Calculated properties

1. atomic O on Cp-precovered Rh(111) (1.9 Cp/nm²), A = 1.57 nm²: rev-vdW-DF2 (remark: this method missed its lab check on clean surfaces; the clean surface's cell may differ in width) E_ads − E_ads(clean surface), positive if weaker -0.02 eV
2. NH3 adsorbed on the Ru(0001) surface with 2.5 preadsorbed acetylacetonate ligands per nm², 1.59 nm² cell, acac: acetylacetonate: rev-vdW-DF2 (remark: this method missed its lab check on clean surfaces; the clean surface's cell may differ in width) E_ads − E_ads(clean surface), positive if weaker -0.37 eV
3. N2H4 on Mo(110) precovered with 1.1 ethylbenzene molecules per nm², 1.75 nm² cell, PhEt: ethylbenzene: rev-vdW-DF2 (remark: this method missed its lab check on clean surfaces; the clean surface's cell may differ in width) E_ads − E_ads(clean surface), positive if weaker 0.19 eV